DFT results

6-cation-layer rutile (P42/mnm) TiO$_{2}$(110) slab in vacuum, 2×1 cell, bare, 1 Ba on Ti sites and 1 O vacancy per 38 Å² cell, dopants in the middle layers | r2SCAN+rVV10 (remark: not checked against measurements) | solution energy (taking up rock-salt BaO and giving off rutile TiO2) 1.017 eV per Ba | magnitude of the change on doping in the vacuum-level step 0.66 eV